Simulation summary

## Cs2 F7 U1 (space group P21/c)
r2SCAN+rVV10 results
remark: the magnetic order is undecided
largest atomic moment: 0.87 μB
magnetisation: 0.06 T
lead of parallel spins over the best other order: 0.0 meV per magnetic atom